Simulation summary

Calculations on HCl adsorbed on zinc-blende ZnS(110), with one H2S for each top Zn, a third of them split into SH and H (coverage 0.82 per nm², intact) with RPBE-D3//r2SCAN+rVV10 (remark: not checked against measurements; the surface is metastable, as it has a lower form; at best metastable, as a reacted form is lower in r2SCAN+rVV10) yield an adsorption energy, negative when adsorption is favourable of -0.38 eV. With transition-state theory on rev-vdW-DF2//r2SCAN+rVV10 (no better than guessing on published processes), we obtain for the initial uptake of tetrakis(dimethylamido)hafnium after the inhibitor 3-hexyne (100 Pa; a full layer wherever it stays) on bare Co(0001) versus amorphous HfO2 with 6.7 OH per nm² (precursor at 10 Pa) (remark: this method missed its lab check on sticking probabilities; first steps on ideal surfaces, not a film's selectivity; one patch of a glass that a learned potential made; this approach missed its lab check on selectivity; uptake on Co(0001) is rough) a log10 of the uptake rate ratio of Co(0001) to HfO₂ at 150 °C of -29.4, a log10 of the uptake rate ratio of Co(0001) to HfO₂ at 250 °C of -25.6 and a log10 of the uptake rate ratio of Co(0001) to HfO₂ at 350 °C of -22.7. With DD-PBE0 on HSE06 geometries, we obtain for In on Si's site next to a vacancy of Si in diamond cubic Si in Fd-3m (charge 0, spin 1/2, about C2h symmetry, nucleus: Si with 3 Si at 2.34 to 2.39 Å and 1 In at 2.86 Å, 3.81 Å from the atom with the most spin, mean of 4 alike) (remark: sensitive to the k-mesh; rough, as it's sensitive to the k-mesh; the isotropic part lacks core polarization) a ²⁹Si a_iso of -40.2 MHz and an axial spin-dipolar term b of the ²⁹Si A-tensor (A∥ = a_iso + 2b) of -5.86 MHz. With HSE06 on r2SCAN+rVV10 geometries, we obtain for rock salt GaN with Sc on 12.5% of the cation sites (stress-free, one quasi-random Ga42Sc6N48 cell) (remark: this method missed its lab check) a calculated bandgap (counting any defect levels) of 2.41 eV. With HSE, we obtain for N_O in rutile SnO₂ (charge +1, spin 1, about Cs symmetry) (remark: this charge is never the stable one) a total spin population on the N atoms of 1.67 electrons, a total spin population on the O atoms of 0.34 electrons and a total spin population on the Sn atoms of -0.01 electrons. Calculations on fcc Al Σ5(210)[001] STGB (Bi on a host site at the boundary) (one Bi atom per 0.18 nm² of boundary, pulled along its normal at 0 K with the lateral lattice held, 32-site bicrystal 4.0 Å across at its narrowest with boundaries 15 Å apart, strain counted from the clean bicrystal's length, tension positive) with RPBE yield a normal stress at 0% elongation of -5.6 GPa, a normal stress at 3% elongation of -2.2 GPa, a normal stress at 6% elongation of 0.8 GPa, a normal stress at 9% elongation of 2.7 GPa, a normal stress at 12% elongation of 4.0 GPa and a normal stress at 15% elongation of 4.9 GPa. Calculations on a single gas-phase pair of neutral K and W atoms (lowest electronic state found, positive if the W end is positive) with scalar-relativistic r2SCAN yield an electric dipole moment μ(r = 1.3 Å) of 0.02 D, an electric dipole moment μ(r = 1.4 Å) of -0.45 D, an electric dipole moment μ(r = 1.5 Å) of -1.01 D, an electric dipole moment μ(r = 1.6 Å) of -1.89 D, an electric dipole moment μ(r = 1.8 Å) of -5.70 D and an electric dipole moment μ(r = 2 Å) of -5.89 D. Calculations on the reaction [C6H6N]* + Mo(C6H6)2 → [C6H6N]Mo(C6H6)* + C6H6 at a full inhibitor layer of aniline (bound by aniline + OH* → C6H6N* + H2O; 4.5 per nm²), less one molecule per cell, on non-crystalline Al₂O₃ with 7.2 surface OH groups per square nanometer (1.11 nm² cell, gas at 10 Pa) with transition-state theory on HSE06-D3(BJ)//r2SCAN+rVV10 (remark: not checked against measurements; a structure isn't fully relaxed; from a constrained structure, not a true saddle; one patch of a glass that a learned potential made; the slab has a lower form; the true top may be higher; with estimated vibrations) yield a log10(r_net / s⁻¹) per site at 150 °C, competing reactions neglected of -23.0, a log10(r_net / s⁻¹) per site at 250 °C, competing reactions neglected of -18.5 and a log10(r_net / s⁻¹) per site at 350 °C, competing reactions neglected of -15.3. With CCSD(T)//ωB97X-D3(BJ), we obtain for the gas-phase dissociative electron attachment e⁻ + HfCl(OMe) → HfCl⁻ + OCH3 (remark: not checked against measurements; the spin-orbit correction may lower a closed shell slightly too much) a minimum energy thermochemically required for the reaction at 0 K of 5.07 eV. With HSE06 on r2SCAN geometries, we obtain for an In atom (neighbours O at 2.11, 2.12, 2.13 and 2.15 Å; nearest metal In at 3.32 Å; 2.16 Å from the defect) with the most spin in its sphere at an O vacancy (charge +1; the missing O was bonded to 4 In; nearest metals In at 2.2 Å, In at 2.3 Å, In at 2.4 Å and In at 2.7 Å) in amorphous In-Ga-Zn-O (In:Ga:Zn = 10:1:1) (remark: not checked against measurements; a learned potential made the glass; it may ionize in a larger cell; this method's Ga and In couplings were 30 to 70% too small in two measured radicals; the isotropic part lacks core polarization; this form is never the stable one in HSE06) an isotropic hyperfine constant A_iso of ¹¹⁵In of 2160 MHz, a ¹¹⁵In hyperfine coupling tensor principal component (smallest in magnitude) of 2107 MHz, a ¹¹⁵In HFCC (intermediate-magnitude principal component) of 2110 MHz and a principal hyperfine parameter Aii of ¹¹⁵In (largest in magnitude) of 2263 MHz. With PBE0-D3(BJ)//ωB97X-D3(BJ), we obtain for the gas-phase reaction e + Ga(NCO) → Ga⁺ + NCO + 2e (remark: not checked against measurements) a minimum energy thermochemically required for the reaction at 0 K of 10.63 eV. Calculations on the gas-phase dissociation SiCl3(O2CH)⁺ → SiCl3 + O2CH⁺ (rearranged) with ωB97M-V//ωB97X-D3(BJ) (remark: not checked against measurements) yield a 0 K dissociation energy of 1.98 eV.